Calculated properties

We ran LAK on r2SCAN geometries on InAlP2 (P-4m2) with Si on 6.25% of the Al sites (6.8×10²⁰ cm⁻³) (ordered alloy, periodic array of neutral dopants, at the undoped r2SCAN lattice, no spin-orbit coupling) (remark: not checked against measurements) and found that its calculated band gap of the undoped host is 2.322 eV.

When Ge (Fd-3m) with O on 1.56% of the Ge sites (6.8×10²⁰ cm⁻³) (periodic array of neutral dopants, at the undoped r2SCAN lattice, site symmetry mm2, no spin-orbit coupling, conduction band edge taken at L) is calculated with HSE06 on r2SCAN geometries (remark: not checked against measurements; the band edge that is followed isn't the host's outermost in this method), the calculated band gap of the undoped host is 0.734 eV.